Simulation summary

Formula; Symmetry; Case; Theory; Result
gallium nitride; -; ruthenium replacing gallium, charge 0, spin 1/2, about Cs symmetry, nucleus: Ga with 4 N at 1.95 to 1.96 Å, 3.24 Å from the atom with the most spin, mean of 2 alike; HSE; "nuclear quadrupole coupling constant (NQCC) of gallium-69 4.53 MHz; electric field gradient asymmetry parameter 0.19; net spin within the atom's Voronoi cell 0.005 electrons; s contribution to the site's PAW-sphere spin magnetisation 0.002 electrons; p-projected spin magnetization within the atom's PAW sphere 0.003 electrons"
beta-Ga2O3; C2/m; Ag on Ga's site, charge +1, spin 1/2, on the Ga site with 6 O at a mean 2.00 Å, about C1 symmetry, nucleus: Ga with 6 O at 1.91 to 2.13 Å, 1.95 Å from the atom with the most spin; DD-PBE0 on HSE06 geometries; "nuclear quadrupole coupling constant (NQCC) of gallium-69 8.39 MHz; net spin within the atom's Voronoi cell -0.002 electrons"